Computed values

Sr3AuSi5 (P-62m) / Meep, on r²SCAN / wire-grid ER (365 nm): 27.6 dB / WGP transmittance T at λ = 365 nm: 66 %
O₃TiZr₂ (P6̄2m), gap: HSE06, wavelength: 365, period: 100, width: 30, height: 150 / Meep, on r²SCAN / wire-grid ER (365 nm): 26.3 dB / WGP transmittance T at λ = 365 nm: 67 %
O₃Ta₂Ti (P4/mmm) / Meep, on r²SCAN+U / wire-grid ER (365 nm): 19.8 dB / WGP transmittance T at λ = 365 nm: 64 %
OsRe₂Ti₂W₃ (R3̄m) / Meep, on r²SCAN / wire-grid ER (365 nm): 46.6 dB / WGP transmittance T at λ = 365 nm: 60 %